First-principles data

| formula | space group | case | functional | remark | result |
|---|---|---|---|---|---|
| wurtzite ZnO(10-10) (initially clean) at a coverage of 3.0 HF/nm² | - | 1.34 nm^2 surface supercell | r2SCAN+rVV10 | - | mean Bader charge before the modification (surface Zn bonded to 1 F of the added atoms) 1.24 e; mean Bader charge after the modification (surface Zn bonded to 1 F of the added atoms) 1.36 e; mean length of the intact back bonds to O before the modification (surface Zn bonded to 1 F of the added atoms) 1.888 Å; mean length of the intact back bonds to O after the modification (surface Zn bonded to 1 F of the added atoms) 1.982 Å |
| a-InGaZnO$_4$ (cooling rate 3 K/ps) | - | O atom (bonded to 1 In, 1 Ga and 2 Zn; 2.88 Å from the defect) at an O vacancy holding two H (charge 0; as two H on metals; the missing O was bonded to 3 Ga; nearest metals Ga at 1.6 Å, Ga at 2.1 Å, Ga at 2.8 Å, Ga at 2.9 Å and Zn at 3.3 Å) | r2SCAN | not checked against measurements; a learned potential made the glass; includes a lasting rearrangement of the glass; with the core hole its sign may differ | initial-state O 1s binding-energy shift (relative to its element's mean in the defect-free film) 0.06 eV; initial-state O 1s binding-energy shift (relative to the same atom without the defect) -0.11 eV |
| cyclo[CH(O)CHCHCHCH]* → CHCHCHCHCHO* on Co(0001) | - | - | harmonic transition-state theory on r2SCAN+rVV10//rev-vdW-DF2 | the same calculation in rev-vdW-DF2 missed its lab check on barriers | log10 of the forward rate constant in s⁻¹ (200 °C) 6.1; log10 of the forward rate constant in s⁻¹ (300 °C) 7.3; log10 of the forward rate constant in s⁻¹ (400 °C) 8.2; log10 of the backward rate constant in s⁻¹ (300 °C) 6.5 |
| a-Si$_3$N$_4$ with 4.3 NH$_2$/nm² and 4.3 NH/nm² | - | reaction Mo(CO)6 → MoC6O6(NH2)* (in which the surface's Si-N bond parts, with what it took from the surface in brackets) at a full inhibitor layer of trichloro(propyl)silane (bound by Si(nPr)Cl3 + H* → SiC3H7Cl2* + HCl; 2.6 per nm²), less one molecule per cell,, simulation cell cross-section 1.16 nm² | HSE06-D3(BJ)//r2SCAN+rVV10 | not checked against measurements; from a constrained structure, not a true saddle; its edge-sharing tetrahedra may be unusually reactive; one patch of a glass that a learned potential made; the slab has a lower form | transition-state energy (relative to the separated reactants) 1.47 eV; activation barrier (from the adsorbed state) 2.05 eV; shift of the transition-state energy by the inhibitor (inhibited less uninhibited surface, each at its best site) 0.59 eV |
| gas-phase reaction Si(SiH3)(OMe)3 → Si(SiH3)(OMe)2 + OMe | - | - | ωB97M-V//PBE0-D3(BJ) | not checked against measurements | bond dissociation enthalpy at 298 K 490.1 kJ/mol; Gibbs energy of reaction at 298 K and 1 bar 436 kJ/mol; Gibbs energy of reaction at 500 K and 1 bar 398 kJ/mol; Gibbs energy of reaction at 700 K and 1 bar 360 kJ/mol |
| amorphous In-Ga-Zn oxide (In:Ga:Zn = 2:1:2) | - | In atom (neighbours O at 2.10, 2.12, 2.12, 2.23, 2.28 and 2.46 Å; nearest metal Ga at 2.93 Å; 5.3 Å from the defect) at an O vacancy (charge +1; the missing O was bonded to 2 In and 1 Ga; nearest metals In at 1.7 Å, In at 2.1 Å, Ga at 2.1 Å, Ga at 3.2 Å and Zn at 3.4 Å) | r2SCAN | a learned potential made the glass; it may ionize in a larger cell; this form is never the stable one in HSE06 | net s spin on the atom (in its PAW sphere) 0.003 electrons; net p spin on the atom (in its PAW sphere) 0.001 electrons; net d spin on the atom (in its PAW sphere) 0.001 electrons |
| vanadium on W's site beside C on S's site in free-standing monolayer 2H-WS2 | - | - | rev-vdW-DF2 | such values missed their lab check | transition level above valence band (+1/0) -0.25 eV; transition level below conduction band (+1/0) 2.11 eV; transition level relative to the vacuum level (+1/0) -6.18 eV; transition level above valence band (0/-1) 0.65 eV; transition level below conduction band (0/-1) 1.21 eV; transition level relative to the vacuum level (0/-1) -5.28 eV |
| the reaction Ti(CH3)* → Ti* + CH3* on Si-terminated C54-TiSi2(111) | - | - | optB88-vdW//rev-vdW-DF2 | the same calculation in rev-vdW-DF2 missed its lab check | activation barrier from the adsorbed reactant 0.37 eV |
| a-HfO$_2$ with OH coverage of 6.7 nm⁻² | - | N atom (bonded to 2 C and Hf; accepting an H bond from O) of intact adsorbed HfCp(NMe2)3, surface concentration Γ = 0.84 nm⁻² | PBEsol ΔSCF on r2SCAN+rVV10 geometries | its lab check passed, but had no case like this; one small patch, and a learned potential made the glass; at best metastable, as a reacted form is lower; a bond of the surface opens | core-level N 1s binding energy (from the vacuum level of the adsorbate-free surface, calibrated to one measured line) 402.75 eV |
| Fd-3m Si_(1−x)Ga_x with x = 1.56% (7.7×10²⁰ substitutional Ga atoms per cm³) | - | periodic dopants in the neutral charge state, lattice vectors of the r2SCAN-relaxed undoped host, spin-orbit effects omitted | LAK on r2SCAN geometries | the same calculation in HSE06 missed its lab check | theoretical change in the band gap on doping (between the host-like band edges) -0.079 eV |
| a-InGaZnO (In:Ga:Zn = 2:1:1) | - | Ga atom (bonded to 4 O; 3.74 Å from the defect) at an O vacancy (charge 0; the missing O was bonded to 2 In and 2 Zn; nearest metals Zn at 1.6 Å, Zn at 1.9 Å, In at 2.1 Å, In at 2.5 Å and Ga at 3.4 Å) | LAK on r2SCAN geometries | such values missed their lab check; a learned potential made the glass | quadrupole coupling C_Q of ⁷¹Ga 18.6 MHz |
| gaseous Si(NEt2) | - | name: (diethylamido)silicon | CCSD(T)//ωB97X-D3(BJ) | not checked against measurements; a ground state's spin is unsure; more diffuse functions might bind the anion more | adiabatic electron affinity 0.15 eV; anion vertical detachment energy 0.21 eV |
| CCHCHC/W(110) | - | - | RPBE//rev-vdW-DF2 | the same calculation in rev-vdW-DF2 missed its lab check | formation energy (against CH4(g) and H2(g)) 3.85 eV |
| a-InGaZnO (In:Ga:Zn = 1:1:2) | - | O atom (of a hydroxyl; neighbours Zn at 2.03 Å (which has 4 O), Zn at 2.17 Å (3 O), In at 2.22 Å (6 O); H at 0.971 Å; 0.97 Å from the defect) at interstitial H (charge -1; as a hydroxyl; nearest metals Zn at 2.3 Å, Zn at 2.4 Å, In at 2.5 Å, Zn at 2.8 Å and Zn at 3.1 Å) | r2SCAN | not checked against measurements; a learned potential made the glass; metals trap two of the electrons, and in HSE06 such forms are almost never as stable as charge +1; without the cell's charged background, about 0.2 eV higher per unit of positive charge; with the core hole its sign may differ | initial-state O 1s binding-energy shift (relative to its element's mean in the defect-free film) 0.54 eV; initial-state O 1s binding-energy shift (relative to the same atom without the defect) 0.75 eV |
| regular Zn-O bond near the a-Al$_2$O$_3$/a-InGa$_3$Zn$_2$O$_8$ interface | - | 0.5 Å into the amorphous InGa3Zn2O8 from interface 2, total charge 0, reaction: among the atoms of Zn-O + H2O, a step that breaks O-Al, Al-O and O-H and forms In-O, O-Al and O-H | r2SCAN | one path at one site in one model; a more direct path may be much lower; not checked against measurements | forward barrier 0.53 eV; reverse barrier 0.30 eV |
| gaseous [Sr(OMe)2]2 | - | - | PBE0-D3(BJ) | - | shortest Sr-O distance (centre to ligand) 2.174 Å; longest Sr-O distance (centre to ligand) 2.516 Å; intrinsic atomic orbital charge on the central Sr 1.87 e; Bader charge on the central Sr 1.65 e; distance between the two central atoms 3.180 Å |
| gas-phase reaction Al(CH3CH(CH2)CH3)2(EtCp) → Al(cyclo[C(CH2)CHCHCHCH])(CH3CH(CH2)CH3)2 + CH3 | - | - | PBE0-D3(BJ) | not checked against measurements | reaction enthalpy at 298 K 308.0 kJ/mol; reaction entropy at 298 K and 1 bar 170 J/(mol K) |
| HfF$_4$(OH$_2$) → HfF$_3$(OH$_2$) + F (gas phase) | - | - | B2GP-PLYP-D3(BJ)//ωB97X-D3(BJ) | not checked against measurements | bond dissociation energy at 0 K 6.97 eV |
| Ge–O bond cleavage in GeH(GeH$_3$)$_2$–OH (germanium cluster model) by HF in aqueous solution | - | 3 added explicit waters, c(etchant) = 1 mol/L, along the associative path | ωB97M-V/SMD//B3LYP-D4 | this method missed its lab check | gas-phase electronic part of the Gibbs energy barrier at 25 °C 32.5 kJ/mol; continuum solvation part of the Gibbs energy barrier at 25 °C -20.2 kJ/mol; zero-point part of the Gibbs energy barrier at 25 °C -0.5 kJ/mol; thermal enthalpy part of the Gibbs energy barrier at 25 °C -1.4 kJ/mol; entropic (-TΔS) part of the Gibbs energy barrier at 25 °C 55.1 kJ/mol |
| Ni3Si | Pm-3m | C trapped at a vacancy of Si, C next to 4 Ni | RPBE on rescaled r2SCAN geometries | not checked against measurements | binding energy of interstitial C to the vacancy (positive if they attract, without zero-point energy) 0.62 eV; binding energy of interstitial C to the vacancy (positive if they attract, with zero-point energy from r2SCAN) 0.67 eV |
| HZO (HfZrO$_4$) | Pc, No. 7 | He$_{\mathrm{i}}$ migration, an ordered alloy, path: the lowest for long-range travel within one plane, charge 0 | HSE06 | a rival form or path lies close; not checked against measurements | lowest principal value of the saddle's elastic dipole less the ground state's orientation average (positive if it expands the crystal) -9.5 eV; middle principal value of the saddle's elastic dipole less the ground state's orientation average (positive if it expands the crystal) -2.0 eV; highest principal value of the saddle's elastic dipole less the ground state's orientation average (positive if it expands the crystal) 3.7 eV |
| BaIrGe3 | I4mm | r2SCAN structure | PBEsol | - | product ρλ of resistivity and mean free path (constant mean free path, along a) 25.0 ×10⁻¹⁶ Ω m²; product ρλ of resistivity and mean free path (constant mean free path, along c) 15.8 ×10⁻¹⁶ Ω m²; product ρλ of resistivity and mean free path (constant mean free path, from the conductivity's mean over directions) 20.9 ×10⁻¹⁶ Ω m² |
| neutral Sc atom interacting with a neutral Ir atom in vacuum | - | lowest state found, E(AB) − E(A) − E(B) | scalar-relativistic MP2 | not checked against measurements; lacks spin-orbit coupling, which matters here; far from CCSD(T), as second order isn't enough | interaction energy (1.4 Å apart) 10.60 eV; interaction energy (1.5 Å apart) 2.473 eV; interaction energy (1.6 Å apart) -2.387 eV; interaction energy (1.8 Å apart) -6.493 eV |
| the aqueous equilibrium [Pd(H2O)4]²⁺ + C6H4N3⁻ ⇌ [Pd(C6H4N3)(H2O)3]⁺ + H2O | - | ligand, in any protonation state: benzotriazole | DLPNO-CCSD(T)/CBS//B3LYP-D4 plus ωB97M-V/SMD solvation with no outer waters | the same calculation in ωB97M-V/SMD missed its lab check; the method's mean absolute error on like measurements is 9.5 log units | log10 of the binding constant at 25 °C 22.4 |